With PBEsol+DMFT at 600 K with a fixed double counting, we obtain for Hf2MnOs [Fm-3m] (double counting: fixed, kelvin: 600) a magnetic-ion contribution to the states at the poorer edge of the DMFT gap (0 if there is no gap or a wide band sets it) of 0.0 %.

Calculations on Li4PbSb2 [R-3m] with r2SCAN yield a magnetic moment of 0.0 μB/atom.

Calculations on Cs3Co2Fe3O10 [P21212] with r2SCAN+U yield a crystal density of 3.74 g/cc and a decomposition energy (negative if stable) of 45 meV/atom.

Calculations on MgCrN2 [Pna21] with r2SCAN yield a maximum magnetic moment on an individual atom of 1.69 μ_B, a saturation magnetisation μ_0M_s of 0.50 T, an absolute spin polarisation at the Fermi level of 100 % and a ferromagnetic stabilization energy relative to the lowest competing magnetic order of 47 meV per magnetic atom.